compound  space group  system  method  remark  result
polar orthorhombic (Pca21) ZrO2 with uncompensated vacancies on 1.56% of the O sites  -  clamped to the polar phase's (001) plane at 0% biaxial strain, in its own lowest orientation, Zr32O63 cell  r²SCAN+rVV10  -  mean Zr charge state from Bader partitioning, positive for electron loss 2.65 e; mean O charge state from Bader partitioning, positive for electron loss -1.35 e
pristine Mo(110) slab  -  band of the C-H stretch of CH bonded to two C and Mo (one mode per cell) at the reacting site before the step C5H5* → C5H4* + H* (earlier: Cp is adsorbed alone), 1.1 nm² cell  rev-vdW-DF2  such values missed their lab check in r2SCAN+rVV10  harmonic frequency 3114 cm⁻¹
Cu2O  Pn-3m  N on O's site next to N on O's site, in its lowest form at each charge  HSE06  the spin is unsure; not checked against measurements  (+/0) level relative to the valence band maximum 0.10 eV; pressure derivative of the (+1/0) level position above the valence-band maximum -1 meV/GPa; pressure derivative of the (+1/0) level depth below the conduction-band minimum 25 meV/GPa
bixbyite Y2O3  -  point defect Ge_Y, on the Y site with 6 O neighbours at a mean 2.28 Å, net spin 1 μB at charge -2 and 0 μB at charge -3  DD-r²SCAN + one-dimensional multiphonon theory with HSE06 coupling  such values missed their lab check badly, and real capture can be far faster  direct non-radiative multiphonon capture cross-section for electrons at 300 K, defect initially in charge state -2 9.8e-20 cm²
near-interfacial oxygen vacancy in the Al2O3/Al0.25Ga0.75N(0001) system  -  3.1 Å into the amorphous Al2O3 from interface 1, the Ga face, (0001), of Al0.25Ga0.75N against Al2O3, at a site bonded to 3 Al, Fermi level at the VBM of Al0.25Ga0.75N, against O2 molecules  HSE06  one site in one model; not checked against measurements  E_f (q = +1) 3.79 eV; E_f (q = 0) 6.42 eV
Nb2N  P-31m  V_Nb–F complex, F next to 3 Nb and 3 N, including the vacancy's formation, F taken from HF with release of H2, removed Nb referred to the pure element  r²SCAN+rVV10 on rescaled r²SCAN geometries  not checked against measurements  solution energy without ZPE correction 2.57 eV; E_sol incl. r2SCAN ZPE 2.52 eV
amorphous Ga-Zn oxide (Ga:Zn = 1:1)  -  Zn atom (bonded to 4 O; 3.80 Å from the defect) at an O vacancy holding two H (charge +2; as one H on metal and a hydroxyl; the missing O was bonded to 2 Ga and 1 Zn; nearest metals Zn at 1.7 Å, Ga at 1.8 Å, Ga at 3.0 Å, Ga at 3.1 Å and Ga at 3.6 Å)  r2SCAN  such values missed their lab check; a learned potential made the glass; includes a lasting rearrangement of the glass  ⁶⁷Zn C_Q 15.1 MHz; asymmetry parameter of the nuclear quadrupole interaction 0.15
reaction AlCl* → Al* + Cl* on Al/Rh-terminated RhAl(110) precovered with 5.9 Cl per nm²  -  1.01 nm² cell  optB88-vdW//rev-vdW-DF2  the same calculation in rev-vdW-DF2 missed its lab check on clean surfaces' barriers; any barrier to entering the layer is left out; only an estimate, as no saddle converged  apparent activation barrier, referenced to the gas-phase reactant -1.02 eV
hafnon (HfSiO4)  -  Al_Si-P_Si associate, charge +1, spin 1/2, about Cs symmetry, nucleus: Al with 4 O at 1.70 to 1.81 Å, part of the defect, 1.81 Å from the atom with the most spin  PBEsol on HSE06 geometries  the sign means little, as η is near 1  ²⁷Al CQ 10.7 MHz
HF attack on the Hf-O bond of the cluster Hf(OH)3-OY(OH)2(H2O) representing doped or mixed HfO2, aqueous phase  -  3 further explicit waters, etchant at 1 mol/L, a path on which the metal first binds the new group  ωB97M-V/SMD//B3LYP-D4  this method missed its lab check; includes the metal's uptake of water; the metal may hold too few waters; forms with a further bridge, which can be much lower, were left out  relative Gibbs energy of TS2 (Hf-O cleavage and H transfer, 25 °C, separated reactants = 0) -104.9 kJ/mol
B-Nb2O5  C2/c  point defect Ce_Nb  DD-RSH-CAM  less sure for a partly filled d or f shell; not checked against measurements  (3+/−) level relative to the valence band maximum 1.82 eV; (3+/−) level's depth below the conduction band minimum 3.00 eV; (−/2−) level relative to the valence band maximum 4.03 eV; (−/2−) level's depth below the conduction band minimum 0.78 eV
α-cristobalite SiO2(101) with 4.9 single silanols per nm²  -  band of the O-H stretch of OH bonded to Si (mixed with the O-H stretch of OH bonded to B and Hf; 2 modes per cell) at the reacting site after the step B-O-H* + HfCl4 → B-O-HfCl3* + HCl (earlier: BCl3 binds at O-H and loses Cl as HCl, then H2O replaces the grafted group's Cl with OH, releasing HCl (twice)), 1.6 nm² cell  r²SCAN+rVV10  such values missed their lab check in r2SCAN+rVV10; the product may have lower forms  minimum harmonic wavenumber among the band's modes 3764 cm⁻¹; ω_harm (highest mode of the band) 3784 cm⁻¹